Simulation summary

NbGe2 (niobium germanide) (Fddd, orthorhombic)
functional: DFT (r2SCAN)
partial DOS of Nb 4d states at EF per eV and Nb atom: 0.71
partial DOS of Ge 4s states at EF per eV and Ge atom: 0.024
partial DOS of Ge 4p states at EF per eV and Ge atom: 0.11

In-Sn-Bi compound In4SnBi4 (I4/m, tetragonal)
functional: r2SCAN+rVV10
450 nm reflectance: 77 %
550 nm reflectance: 80 %
633 nm reflectance: 80 %
650 nm reflectance: 80 %

Hf2ON2 (P1, triclinic)
functional: hybrid DFT (HSE06)
calculated Eg^dir: 3.16 eV
calculated band gap with SOC: 3.15 eV
calculated minimum direct band gap with spin-orbit coupling: 3.16 eV

LaRh2Ge2 (lanthanum rhodium germanide) (I4/mmm, tetragonal)
functional: DFT (r2SCAN)
ħω_p: 4.00 eV
root-mean-square Fermi velocity: 5.01 ×10⁵ m/s
ρ0λ product: 16.7 ×10⁻¹⁶ Ω m²
plasma frequency along the direction where it is lowest: 3.21 eV
largest principal plasma frequency: 5.23 eV
ρ0λ along the best axis: 10.7 ×10⁻¹⁶ Ω m²